Computed values

monoclinic ordered Sb2S0.5Te2.5 (Cm) | GGA-PBEsol (remark: doubtful: it includes the strain energy of another functional's geometry) | formation energy -0.12 eV per atom
rhombohedral Pd6Ca8Sr (R-3) | PET-OMat-S (machine-learned potential) | formation energy -0.56 eV per atom
rhombohedral Zn2Hg2CdS5 (R3m) | r²SCAN+SOC (remark: doubtful: it includes the strain energy of another functional's geometry) | formation energy -0.63 eV per atom
monoclinic Cu4Ba3Sb4 (C2/m) | r²SCAN | formation energy -0.68 eV per atom